Calculated properties

1. Mo (Im-3m), free-standing 1.42 nm thick (100) film, 9 atomic layers, 300 K, current along [011]: PBEsol + non-self-consistent spin-orbit coupling on rescaled r²SCAN geometries (remark: not checked against measurements) Sharvin conductance per unit width 16.8 G₀/nm, ballistic conductance per unit cross-sectional area 0.925 ×10¹⁵ S/m², ballistic conductance per unit area normalised by its bulk value 0.757, fraction of bulk conductivity at the same constant scattering time 0.389
2. AlRh (Pm-3m), freestanding 2.32-nm-thick (110)-oriented thin film, conduction along [001] at 300 K, 11 atomic planes thick: DFT-r2SCAN (remark: not checked against measurements) ballistic conductance per width G/W at -0.2 eV relative to the Fermi level 14.0 G₀/nm, ballistic conductance per width G/W at -0.1 eV relative to the Fermi level 14.9 G₀/nm, ballistic conductance per width G/W at +0.1 eV relative to the Fermi level 15.7 G₀/nm, ballistic conductance per width G/W at +0.2 eV relative to the Fermi level 16.2 G₀/nm
3. Pt (Fm-3m), freestanding 2.26-nm-thick (111)-oriented thin film, conduction along [10-1] at 300 K, 10 atomic planes thick: PBEsol + non-self-consistent spin-orbit coupling (remark: not checked against measurements) ballistic conductance per width G/W at -0.2 eV relative to the Fermi level 46.8 G₀/nm, ballistic conductance per width G/W at -0.1 eV relative to the Fermi level 49.2 G₀/nm, ballistic conductance per width G/W at +0.1 eV relative to the Fermi level 39.5 G₀/nm, ballistic conductance per width G/W at +0.2 eV relative to the Fermi level 36.5 G₀/nm
4. RuSi (Pm-3m), freestanding 1.09-nm-thick (111)-oriented thin film, 13 atomic layers, Si-terminated on both sides, T = 300 K, transport along [1-21]: PBEsol on rescaled r²SCAN geometries (remark: not checked against measurements) ballistic conductance per width G/W at -0.2 eV relative to the Fermi level 8.57 G₀/nm, ballistic conductance per width G/W at -0.1 eV relative to the Fermi level 7.84 G₀/nm, ballistic conductance per width G/W at +0.1 eV relative to the Fermi level 6.53 G₀/nm, ballistic conductance per width G/W at +0.2 eV relative to the Fermi level 6.17 G₀/nm
5. MoP (P-6m2), freestanding 1.11-nm-thick (0001)-oriented thin film, 7-atomic-layer slab, Mo termination on both surfaces, ordered F overlayer adsorbed on the upper one at a coverage of 5.5 atoms/nm², 300 K, current ∥ [11-20]: RPBE on rescaled r²SCAN geometries (remark: not checked against measurements; functionals differ widely on its moments) ballistic conductance per width G/W at -0.2 eV relative to the Fermi level 9.04 G₀/nm, ballistic conductance per width G/W at -0.1 eV relative to the Fermi level 8.61 G₀/nm, ballistic conductance per width G/W at +0.1 eV relative to the Fermi level 7.18 G₀/nm, ballistic conductance per width G/W at +0.2 eV relative to the Fermi level 6.96 G₀/nm
6. AlPt (P2_13), freestanding 1.13-nm-thick (111)-oriented thin film, asymmetric slab of 16 atomic layers, Pt-terminated top surface cut 0.87 Å above the next Al layer, T = 300 K, transport along [1-21]: DFT-r2SCAN (remark: not checked against measurements) ballistic conductance per width G/W at -0.2 eV relative to the Fermi level 3.55 G₀/nm, ballistic conductance per width G/W at -0.1 eV relative to the Fermi level 3.15 G₀/nm, ballistic conductance per width G/W at +0.1 eV relative to the Fermi level 3.65 G₀/nm, ballistic conductance per width G/W at +0.2 eV relative to the Fermi level 3.08 G₀/nm
7. AlNi (Pm-3m), freestanding 0.61-nm-thick (110)-oriented thin film, slab of 3 atomic layers, ordered Cl adlayer (8.6 atoms/nm²) on the top surface, 300 K, transport along [001]: PBEsol on rescaled r²SCAN geometries (remark: not checked against measurements; the adsorbed atoms are so close that they probably repel and overlap) ballistic conductance per width G/W at -0.2 eV relative to the Fermi level 6.61 G₀/nm, ballistic conductance per width G/W at -0.1 eV relative to the Fermi level 6.09 G₀/nm, ballistic conductance per width G/W at +0.1 eV relative to the Fermi level 6.61 G₀/nm, ballistic conductance per width G/W at +0.2 eV relative to the Fermi level 6.77 G₀/nm
8. Ir (Fm-3m), freestanding 3-nm-thick (110)-oriented thin film, conduction along [001] at 300 K, 22 atomic planes thick: RPBE on rescaled r²SCAN geometries (remark: not checked against measurements) Sharvin conductance per unit width 49.5 G₀/nm, ballistic conductance per unit cross-sectional area 1.27 ×10¹⁵ S/m², ballistic conductance per unit area normalised by its bulk value 0.631, fraction of bulk conductivity at the same constant scattering time 0.395
9. Al3Sc (Pm-3m), free-standing 0.72 nm thick (110) film, 5 atomic layers, both faces Al-terminated, with 4.2 N atoms/nm² adsorbed in an ordered layer on the top face, 300 K, current along [001]: RPBE on rescaled r²SCAN geometries (remark: not checked against measurements) ballistic conductance per width G/W at -0.2 eV relative to the Fermi level 5.51 G₀/nm, ballistic conductance per width G/W at -0.1 eV relative to the Fermi level 5.23 G₀/nm, ballistic conductance per width G/W at +0.1 eV relative to the Fermi level 3.47 G₀/nm, ballistic conductance per width G/W at +0.2 eV relative to the Fermi level 3.20 G₀/nm
10. NTa (P-6m2), freestanding 1.3-nm-thick (0001)-oriented thin film, 9 atomic layers, Ta-terminated on both sides, T = 300 K, transport along [11-20]: PBEsol + non-self-consistent spin-orbit coupling on rescaled r²SCAN geometries (remark: not checked against measurements; functionals differ widely on its moments) ballistic conductance per width G/W at -0.2 eV relative to the Fermi level 9.89 G₀/nm, ballistic conductance per width G/W at -0.1 eV relative to the Fermi level 8.89 G₀/nm, ballistic conductance per width G/W at +0.1 eV relative to the Fermi level 6.95 G₀/nm, ballistic conductance per width G/W at +0.2 eV relative to the Fermi level 5.66 G₀/nm
11. NiSi2 (Fm-3m), freestanding 1.86-nm-thick (111)-oriented thin film, 18 atomic layers thick, terminated on each side by Si 0.78 Å above the next Ni plane before relaxation, current in the [10-1] direction at 300 K: PBEsol on rescaled r²SCAN geometries (remark: not checked against measurements) ballistic conductance per width G/W at -0.2 eV relative to the Fermi level 10.4 G₀/nm, ballistic conductance per width G/W at -0.1 eV relative to the Fermi level 11.9 G₀/nm, ballistic conductance per width G/W at +0.1 eV relative to the Fermi level 12.9 G₀/nm, ballistic conductance per width G/W at +0.2 eV relative to the Fermi level 13.3 G₀/nm
12. Cu (Fm-3m), freestanding 1.86-nm-thick (111)-oriented thin film, slab of 9 atomic layers, ordered O adlayer (9 atoms/nm²) on the top surface, 300 K, transport along [10-1]: PBEsol on rescaled r²SCAN geometries (remark: not checked against measurements; functionals differ widely on its moments) Sharvin conductance per unit width 20.1 G₀/nm, ballistic conductance per unit cross-sectional area 0.840 ×10¹⁵ S/m², ballistic conductance per unit area normalised by its bulk value 0.710, fraction of bulk conductivity at the same constant scattering time 0.500, ballistic conductance ratio G/G_clean (same crystallographic direction) 0.702